| Formula | Space group | System | Functional | Remark | Result |
|---|---|---|---|---|---|
| amorphous SiO2 with 4.1 OH per nm² | - | band of the O-H stretch of hydrogen-bonded OH bonded to Si (one mode per cell) at the reacting site after the step O-H* + HfCl4 → O-HfCl3* + HCl, 1.5 nm² cell | rev-vdW-DF2 | such values missed their lab check in r2SCAN+rVV10; one small patch, and a learned potential made the glass; the product may have lower forms | harmonic wavenumber 3368 cm-1 |
| clean Si(100)-p(2×2) with buckled dimers | - | band of the rock of CH3 bonded to N (the 2nd highest in wavenumber of 3 such; one mode per cell) at the reacting site after the step SiMe3(NMe2) → SiMe3* + NMe2*, 1.2 nm² cell | r2SCAN+rVV10 | the product may have lower forms | harmonic wavenumber 1150 cm-1; harmonic wavenumber with D in place of H 918 cm-1 |
| gaseous CoOF | - | name: fluorooxocobalt | ωB97X-D3(BJ) | - | harmonic wavenumber (mode 1 of 4 in ascending order) 121 cm-1; harmonic wavenumber (mode 2 of 4 in ascending order) 128 cm-1; harmonic wavenumber (mode 3 of 4 in ascending order) 644 cm-1; harmonic wavenumber (mode 4 of 4 in ascending order) 917 cm-1 |
| β-Si$_3$N$_4$(0001) with surface densities of 6.0 nm⁻² for NH$_2$ and 6.0 nm⁻² for NH | - | band of the symmetric Si-C stretch of CH3 bonded to Si (mixed with the Si-N stretch of N bonded to two C and Si; one mode per cell) at the reacting site after the step N-H* + SiMe2(NMe2)2 → N-SiMe2(NMe2)* + HNMe2, 1.5 nm² cell | rev-vdW-DF2 | such values missed their lab check in r2SCAN+rVV10; the product may have lower forms | harmonic wavenumber 671 cm-1 |
| 4H-SiC | - | defect pair of oxygen replacing carbon and interstitial hydrogen, 4H polytype, charge +1, C1 symmetry, local vibrational mode: the highest of 4, mainly a stretch of Si-H | DFT (r2SCAN) | the structure may be metastable in r2SCAN; rough, as the stretch pulls hard on its neighbours | harmonic wavenumber 2210 cm-1; harmonic wavenumber (D in place of the defect's H) 1584 cm-1 |
| monoclinic HfO$_2$ | P2$_1$/c, #14 | defect pair of interstitial nitrogen and interstitial nitrogen, charge +4, Ci symmetry, local vibrational mode: the 2nd highest of 5, shared by the defect's N and N | HSE06 at r2SCAN's lattice | its lab check passed, but had no case like this | harmonic wavenumber 1057 cm-1 |
| amorphous Al2O3 with 7.2 OH per nm² | - | band of the antisymmetric deformation of CH3 bonded to Si (6 modes per cell) at the reacting site after the step O-H* + SiMe3(NMe2) → O-SiMe3* + HNMe2, 1.1 nm² cell | DFT (PBEsol) | such values missed their lab check in r2SCAN+rVV10; one small patch, and a learned potential made the glass; the product may have lower forms | harmonic wavenumber (intensity-weighted mean) 1387 cm-1 |
| diamond(111), with one H on each top C atom | - | band of the symmetric Mo-O stretch of O bonded to Mo (one mode per cell) at the reacting site after the step C-H* + MoO2Cl2 → C-MoO2Cl* + HCl, 0.9 nm² cell | r2SCAN+rVV10 | the product may have lower forms | harmonic wavenumber 1017 cm-1; harmonic wavenumber with D in place of H 1017 cm-1 |
| diamond-cubic Ge | Fd$\bar{3}$m, #227 | substitutional oxygen, at the measured lattice, charge -2, Cs symmetry, local vibrational mode: the highest of 2, an asymmetric Ge-O-Ge stretch | hybrid DFT (HSE06) | - | harmonic wavenumber (64-site cell, one k-point) 695 cm-1 |
| pristine Ru(0001) slab | - | band of the antisymmetric Ru-O stretch of O bonded to three Ru (4 modes per cell) at the reacting site after the step O2 → O* + O* (O2 dissociates at its O-O bond), 1.0 nm² cell | r2SCAN+rVV10 | such values missed their lab check in r2SCAN+rVV10; the product may have lower forms | harmonic wavenumber (intensity-weighted mean) 428 cm-1 |
| beta-Ga$_2$O$_3$ | - | defect pair of carbon replacing oxygen and magnesium replacing gallium, charge +2, at a 6-fold site of Ga and a 3-fold site of O, C1 symmetry, local vibrational mode: the 2nd highest of 2, mainly a stretch of O-C | DFT (r2SCAN) | its lab check passed, but had no case like this | harmonic wavenumber 975 cm-1; harmonic wavenumber (¹³C in place of ¹²C at the defect's C) 950 cm-1; harmonic wavenumber (¹⁸O in place of ¹⁶O at an O 1.41 Å from the defect's C) 962 cm-1 |